{"formula": "α-Al2O3", "sg": "R-3c", "case": "F on O's site next to interstitial H, charge +1, spin 1/2, about C1 symmetry, nucleus: O with 4 Al at 1.87 to 1.97 Å and 1 H at 2.06 Å, 2.06 Å from the atom with the most spin", "xc": "hybrid DFT (HSE06)", "remark": "this charge is never the stable one", "isotropic part of the ¹⁷O hyperfine tensor [MHz]": -35.4, "anisotropic ¹⁷O hyperfine coupling constant b (A∥ = a + 2b) [MHz]": -8.67, "¹⁷O CQ [MHz]": 2.23, "EFG asymmetry parameter η": 0.43, "spin-up minus spin-down electron count in the atom's Voronoi cell [electrons]": 0.047, "atomic s spin population ρs (PAW sphere) [electrons]": 0.004}
{"formula": "monoclinic hafnium oxide", "sg": "P2_1/c, #14", "case": "vacancy on the O sublattice, charge -2, spin 1, on the O site with 4 Hf at a mean 2.20 Å, about C1 symmetry, nucleus: O with 4 Hf at 2.11 to 2.25 Å, 4.53 Å from the atom with the most spin", "xc": "hybrid DFT (HSE06)", "remark": "the ground state is unsure", "isotropic part of the ¹⁷O hyperfine tensor [MHz]": -2.12, "anisotropic ¹⁷O hyperfine coupling constant b (A∥ = a + 2b) [MHz]": -1.67, "¹⁷O CQ [MHz]": 0.46, "EFG asymmetry parameter η": 0.75, "spin-up minus spin-down electron count in the atom's Voronoi cell [electrons]": 0.045, "p contribution to the site's PAW-sphere spin magnetisation [electrons]": 0.007}
{"formula": "low quartz (silica)", "case": "Na at an interstitial site, charge 0, spin 1/2, about C1 symmetry, nucleus: O with 2 Si at 1.60 to 1.72 Å and 1 Na at 2.18 Å, 1.72 Å from the atom with the most spin", "xc": "PBEsol on HSE06 geometries", "remark": "this charge is never the stable one", "isotropic part of the ¹⁷O hyperfine tensor [MHz]": -36.3, "anisotropic ¹⁷O hyperfine coupling constant b (A∥ = a + 2b) [MHz]": -2.30, "¹⁷O CQ [MHz]": -5.53, "spin-up minus spin-down electron count in the atom's Voronoi cell [electrons]": 0.023}
{"formula": "IGZO", "sg": "P2/m, #10", "case": "substitutional Re on the Ga site, Ga and Zn ordered in rows, charge +3, spin 1/2, about Cs symmetry, nucleus: O with 1 Re at 1.81 Å and 2 Zn at 2.11 to 2.12 Å, 1.81 Å from the atom with the most spin", "xc": "hybrid DFT (HSE06)", "isotropic part of the ¹⁷O hyperfine tensor [MHz]": -10.0, "anisotropic ¹⁷O hyperfine coupling constant b (A∥ = a + 2b) [MHz]": -21.9, "¹⁷O CQ [MHz]": 6.19, "EFG asymmetry parameter η": 0.48, "spin-up minus spin-down electron count in the atom's Voronoi cell [electrons]": 0.116, "atomic s spin population ρs (PAW sphere) [electrons]": 0.002}
{"formula": "beta-Ga2O3", "sg": "C2/m", "case": "N on O's site, charge +2, spin 1/2, on the O site with 3 Ga at a mean 1.91 Å, about C1 symmetry, nucleus: O with 3 Ga at 1.82 to 1.94 Å, 2.84 Å from the atom with the most spin", "xc": "PBEsol on HSE06 geometries", "isotropic part of the ¹⁷O hyperfine tensor [MHz]": -5.72, "anisotropic ¹⁷O hyperfine coupling constant b (A∥ = a + 2b) [MHz]": -4.07, "¹⁷O CQ [MHz]": 6.53, "spin-up minus spin-down electron count in the atom's Voronoi cell [electrons]": 0.023}